DFT results

r²SCAN and HSE06 predicts that NaCu3F7 [C2/c] has an electronic permittivity of 2.33, an ionic permittivity of 3.87, a refractive index of 1.53, a birefringence of 0.078, a reflectance below the gap of 0.044 and an electronic polarisability of 9.58 Å³ per formula unit. DFT (r2SCAN) gives YScSi2O7 [C2] an electronic permittivity of 3.22, an ionic permittivity of 6.40, a refractive index of 1.79, a birefringence of 0.068, a reflectance below the gap of 0.081 and an electronic polarisability of 13.6 Å³ per formula unit. r²SCAN and HSE06 predicts that monoclinic Ag₂ZnF₅ [Cc, monoclinic] (remark: has imaginary modes) has an electronic permittivity of 6.27, a refractive index of 2.50, a birefringence of 1.175, a reflectance below the gap of 0.184, an electronic polarisability of 16.5 Å³ per formula unit and a highest polar longitudinal frequency of 517 cm-1. r²SCAN and PBEsol+U gives orthorhombic MnScAlS₄ [Imma, orthorhombic] an electronic permittivity of 7.26, an ionic permittivity of 7.66, a refractive index of 2.69, a birefringence of 0.087, a reflectance below the gap of 0.210 and an electronic polarisability of 22.5 Å³ per formula unit. hybrid DFT (HSE06) predicts that monoclinic Zn₂AsPO₇ [Cm, monoclinic] has an electronic permittivity of 3.08, a refractive index of 1.75, a birefringence of 0.028, a reflectance below the gap of 0.075 and an electronic polarisability of 12.3 Å³ per formula unit. DFT (r2SCAN) predicts that cubic Na₂MoO₃(SeO₃) [P2₁3, cubic] has an electronic permittivity of 3.11, an ionic permittivity of 5.62, a refractive index of 1.76, a birefringence of 0.000, a reflectance below the gap of 0.076 and an electronic polarisability of 14.3 Å³ per formula unit. DFT (r2SCAN) predicts that tetragonal CuInGeS₄ [I4̄, tetragonal] has an electronic permittivity of 6.66, an ionic permittivity of 2.78, a refractive index of 2.58, a birefringence of 0.019, a reflectance below the gap of 0.195 and an electronic polarisability of 24.5 Å³ per formula unit. hybrid DFT (HSE06) predicts that Ag3PdF7 [Cm] has an electronic permittivity of 4.14, a refractive index of 2.04, a birefringence of 0.394, a reflectance below the gap of 0.116 and an electronic polarisability of 18.8 Å³ per formula unit. DFT (r2SCAN) predicts that apatite-type Ba₂La₃Si₃O₁₂F has an electronic permittivity of 3.28, an ionic permittivity of 9.56, a refractive index of 1.81, a birefringence of 0.004, a reflectance below the gap of 0.083 and an electronic polarisability of 32.6 Å³ per formula unit. r²SCAN+U and HSE06 predicts that monoclinic CaV₂O₄ [P2₁/c, monoclinic] has an electronic permittivity of 4.69, an ionic permittivity of 9.40, a refractive index of 2.17, a birefringence of 0.083, a reflectance below the gap of 0.136 and an electronic polarisability of 9.76 Å³ per formula unit. DFT (r2SCAN) gives sulvanite copper niobium sulfide an electronic permittivity of 6.12, an ionic permittivity of 0.31, a refractive index of 2.47, a birefringence of 0.000, a reflectance below the gap of 0.180 and an electronic polarisability of 24.8 Å³ per formula unit. hybrid DFT (HSE06) predicts that antiperovskite Ca₃SbN has an electronic permittivity of 8.11, a refractive index of 2.85, a birefringence of 0.000, a reflectance below the gap of 0.231 and an electronic polarisability of 19.1 Å³ per formula unit. hybrid DFT (HSE06) gives double perovskite Ca₂AlNbO₆ an electronic permittivity of 4.01, a refractive index of 2.00, a birefringence of 0.014, a reflectance below the gap of 0.112 and an electronic polarisability of 13.2 Å³ per formula unit. hybrid DFT (HSE06) predicts that tetragonal Ca₄ZnO₅ [I4, tetragonal] has an electronic permittivity of 3.56, a refractive index of 1.89, a birefringence of 0.012, a reflectance below the gap of 0.094 and an electronic polarisability of 14.3 Å³ per formula unit. r²SCAN+U+rVV10 and HSE06 gives monoclinic Rb₂WCl₆ [C2/m, monoclinic] an electronic permittivity of 3.04, an ionic permittivity of 2.75, a refractive index of 1.74, a birefringence of 0.017, a reflectance below the gap of 0.074 and an electronic polarisability of 23.7 Å³ per formula unit. r²SCAN and r²SCAN+rVV10 predicts that trigonal GaGeAsS [P3m1, trigonal] has an electronic permittivity of 8.34, an ionic permittivity of 1.66, a refractive index of 2.89, a birefringence of 0.489, a reflectance below the gap of 0.236 and an electronic polarisability of 15.6 Å³ per formula unit. hybrid DFT (HSE06) gives GaCrF5 [Immm] an electronic permittivity of 2.17, a refractive index of 1.47, a birefringence of 0.012, a reflectance below the gap of 0.037 and an electronic polarisability of 6.04 Å³ per formula unit. hybrid DFT (HSE06) predicts that beta-copper(II) orthovanadate has an electronic permittivity of 4.58, a refractive index of 2.14, a birefringence of 0.210, a reflectance below the gap of 0.132 and an electronic polarisability of 19.4 Å³ per formula unit. DFT (r2SCAN) predicts that RuSeS [P213] has an electronic permittivity of 15.5, an ionic permittivity of 3.80, a refractive index of 3.93, a birefringence of 0.000, a reflectance below the gap of 0.354 and an electronic polarisability of 9.66 Å³ per formula unit. r²SCAN+U and HSE06 gives FeInAlF6 [C2] an electronic permittivity of 2.35, an ionic permittivity of 10.1, a refractive index of 1.53, a birefringence of 0.005, a reflectance below the gap of 0.044 and an electronic polarisability of 10.5 Å³ per formula unit. DFT (r2SCAN) predicts that tetragonal SrGeO₄H₂ [I4̄2d, tetragonal] (remark: has imaginary modes) has an electronic permittivity of 2.93, a refractive index of 1.71, a birefringence of 0.041, a reflectance below the gap of 0.069, an electronic polarisability of 8.44 Å³ per formula unit and a highest polar longitudinal frequency of 1419 cm-1. DFT (r2SCAN) predicts that monoclinic Bi₆HfO₈(PO₄)₂ [C2, monoclinic] has an electronic permittivity of 4.63, an ionic permittivity of 30.1, a refractive index of 2.15, a birefringence of 0.127, a reflectance below the gap of 0.133 and an electronic polarisability of 46.6 Å³ per formula unit. DFT (r2SCAN) gives hexagonal AlRhO₃ [P6₃/mmc, hexagonal] an electronic permittivity of 5.57, an ionic permittivity of 4.51, a refractive index of 2.36, a birefringence of 0.502, a reflectance below the gap of 0.164 and an electronic polarisability of 7.12 Å³ per formula unit. r²SCAN and r²SCAN+rVV10 predicts that LaGaSe2 [Pm] has an electronic permittivity of 11.7, an ionic permittivity of 9.25, a refractive index of 3.42, a birefringence of 0.417, a reflectance below the gap of 0.300 and an electronic polarisability of 18.3 Å³ per formula unit. r²SCAN and HSE06 gives orthorhombic Ba₂Cu₃O₅ [Cmmm, orthorhombic] an electronic permittivity of 4.77, an ionic permittivity of 7.33, a refractive index of 2.18, a birefringence of 0.522, a reflectance below the gap of 0.138 and an electronic polarisability of 19.9 Å³ per formula unit. DFT (r2SCAN) predicts that Ba3Tm4O9 [R32] has an electronic permittivity of 3.92, a refractive index of 1.98, a birefringence of 0.035, a reflectance below the gap of 0.108, an electronic polarisability of 30.7 Å³ per formula unit and a highest polar longitudinal frequency of 693 cm-1. r²SCAN+U and HSE06 gives MgMn(CO3)2 [R-3] an electronic permittivity of 2.83, an ionic permittivity of 4.75, a refractive index of 1.68, a birefringence of 0.193, a reflectance below the gap of 0.065 and an electronic polarisability of 8.86 Å³ per formula unit. hybrid DFT (HSE06) gives tetragonal yttrium molybdate [P4̄2₁m, tetragonal] an electronic permittivity of 3.09, a refractive index of 1.76, a birefringence of 0.044, a reflectance below the gap of 0.076 and an electronic polarisability of 28.1 Å³ per formula unit. In experiments on it, the refractive index is 2.031 (tetragonal, at 570 nm, along c). r²SCAN and r²SCAN+rVV10 gives rhombohedral RbLuSe₂ [R3̄m, rhombohedral] an electronic permittivity of 5.05, an ionic permittivity of 5.81, a refractive index of 2.25, a birefringence of 0.260, a reflectance below the gap of 0.148 and an electronic polarisability of 15.8 Å³ per formula unit. hybrid DFT (HSE06) predicts that cubic ZrIrBi [F4̄3m, cubic] has an electronic permittivity of 16.4, a refractive index of 4.05, a birefringence of 0.000, a reflectance below the gap of 0.365 and an electronic polarisability of 13.4 Å³ per formula unit. hybrid DFT (HSE06) gives tetragonal Zn₂GeSiP₄ [I4̄, tetragonal] an electronic permittivity of 9.28, a refractive index of 3.05, a birefringence of 0.027, a reflectance below the gap of 0.256 and an electronic polarisability of 27.2 Å³ per formula unit. r²SCAN and r²SCAN+rVV10 gives orthorhombic Cd₄Te₃S [Pmm2, orthorhombic] an electronic permittivity of 7.15, an ionic permittivity of 3.31, a refractive index of 2.67, a birefringence of 0.020, a reflectance below the gap of 0.207 and an electronic polarisability of 41.0 Å³ per formula unit.